Computed values

r2SCAN-D4//ωB97X-D3(BJ) gives gaseous MeCp (name: methylcyclopentadienyl radical) (remark: this method's mean absolute error is over its lab check's limit) an adiabatic electron affinity E_ea of 1.50 eV.